[PBEsol] TiCu2Al5 [I4/mmm]: DOS within ~0.2 eV of EF = 0.370 states/eV per atom, isotropic shear modulus μ (Hill approximation) = 68.81 GPa, isotropic Young's modulus in the Voigt–Reuss–Hill (VRH) scheme = 173.4 GPa, single-crystal elastic constant C11 = 214.3 GPa, single-crystal elastic constant C12 = 49.58 GPa, single-crystal elastic constant C13 = 98.47 GPa
[HSE06] RuScZn₅ [No. 123], -1.2% biaxial strain in the (001) plane: mean atomic volume = 17.0 Å3/atom
[TASK] Hg₃Mg₃Se₂Te₄ [No. 156]: calculated Eg = 0.94 eV
[LDA] Sc2MnNi3 [Cmmm], -0.8% uniaxial strain along [001]: net magnetization = 0.64 μ_B/atom